According to r²SCAN, Al3PBi2 (No. 156) has a lowest q = 0 optical phonon frequency ν_opt (minus sign if imaginary) of 25.91 1/cm.
According to PET-MAD-S 1.6+D3(BJ) (machine-learned potential), MgHgSiGeP4 (No. 82) has a bulk elastic modulus of 75 GPa.
At the WC level, Ti3In2 (No. 166) shows a computed E_gap of 0.0 eV.
According to r²SCAN, CsIn4Cl5 (No. 87) has a lowest q = 0 optical phonon frequency ν_opt (minus sign if imaginary) of -53.20 1/cm, a relative permittivity ε_r (electronic contribution, averaged over directions) of 4.011 and a polarization-averaged long-wavelength refractive index of 2.003.
At the HSE level, TaPt (No. 129) shows a D(E) averaged from about 0.2 eV below to about 0.2 eV above E_F of 0.322 states/eV per atom and an average Fermi velocity of 7.435 10⁵ m/s.
At the r2SCAN+D4 level, InCl3 (C2/m) shows an enthalpy of formation of -1.4 eV atom⁻¹. As measured, it has a formation enthalpy of -1.392 eV/atom (298 K).
At the r²SCAN level, Ge4As7N (No. 146) shows a D(E) averaged from about 0.4 eV below to about 0.4 eV above E_F of 0.350 states/eV per atom.
At the HSE level, YRu2Ga2C (No. 123) shows a C33 of 256.7 GPa, a C44 of 73.01 GPa, a VRH Poisson's ratio of 0.255, a v_L (polycrystal) of 6.230 km/s, a polycrystalline shear wave velocity of 3.571 km/s and an elastic-constant Debye temperature T_D of 477.4 K.
According to HISS, AlNi2 (I4/mmm) (remark: without LO-TO splitting) has a highest phonon wavenumber at q = 0 (without LO–TO splitting) of 331 1/cm.
According to HSE, HgBe3S3Se (No. 160) has a computed minimum direct energy gap of 2.305 eV.
According to GGA-PBEsol, HfNbV2C4 (No. 10) has a D(E) averaged from about 0.2 eV below to about 0.2 eV above E_F of 0.447 states/eV per atom, an arithmetic mean of the Voigt and Reuss shear moduli of 210.9 GPa, a VRH Young's modulus of 512.0 GPa, a VRH Poisson's ratio of 0.214, a v_L (polycrystal) of 8.201 km/s and a polycrystalline shear wave velocity of 4.947 km/s.
According to r²SCAN, Ba2Zn2AsSbF2 (No. 99) has a lattice parameter a of 4.336 Å, a lattice parameter c of 9.710 Å, a calculated density of 5.824 g cm⁻³, an average nearest-neighbor distance of 2.642 Å, a shortest F–neighbor distance in the first coordination shell of 2.635 Å and a maximum distance from F to its first-shell neighbors of 2.654 Å.
According to GGA-PBEsol, ScInAl2N4 (No. 166) (-1.2% isotropic strain within the (0001) plane) has an average volume per atom of 10 Å3/atom.
According to PET-MAD-S 1.6 (machine-learned potential), Mg2Cd3SeTe4 (No. 160) (remark: without LO-TO splitting) has a highest phonon wavenumber at q = 0 (without LO–TO splitting) of 306 1/cm.
At the rVV10 level, Ca2LaP2 (No. 166) shows a C33 of 37.85 GPa, a C44 of 2.93 GPa and a VRH Poisson's ratio of 0.327.
According to HSE, TiZrSnC (No. 186) has a computed E_gap of 0.0 eV.
At the HISS level, Ru2Ir (No. 187) shows a computed E_gap of 0.0 eV.
At the GGA-PBEsol level, InAlB2P4 (Pmm2) (at 2.5 GPa) shows a lowest q = 0 optical phonon frequency ν_opt (minus sign if imaginary) of 78.08 1/cm.
At the MS-B86bl level, SnSiAs2 (No. 122) shows an average volume per atom of 24 Å3/atom.
According to HSE, Pb2TiNbO6 (No. 123) has a lowest q = 0 optical phonon frequency ν_opt (minus sign if imaginary) of -46.16 1/cm.
According to PET-OMAD-S (machine-learned potential), Mg3Sn3S2Se4 (No. 164) (remark: without LO-TO splitting) has a highest phonon wavenumber at q = 0 (without LO–TO splitting) of 311 1/cm.
According to r2SCAN+rVV10, AuAs (No. 129) has an average volume per atom of 19 Å3/atom.
According to HSE, Pt3Ni2Au (No. 123) (external pressure of 10 GPa) has a D(E) averaged from about 0.2 eV below to about 0.2 eV above E_F of 0.356 states/eV per atom, a spin polarisation in the vicinity of the Fermi level of -28.13 % and a maximum spin magnetic moment on a single atom of 1.282 μB.
According to PET-MAD-S 1.6 (machine-learned potential), Sr2AuZn (No. 38) has an arithmetic mean of the Voigt and Reuss shear moduli of 16.42 GPa, a VRH Young's modulus of 42.35 GPa, a VRH Poisson's ratio of 0.290, a v_L (polycrystal) of 3.032 km/s, a polycrystalline shear wave velocity of 1.649 km/s and an elastic-constant Debye temperature T_D of 176.1 K.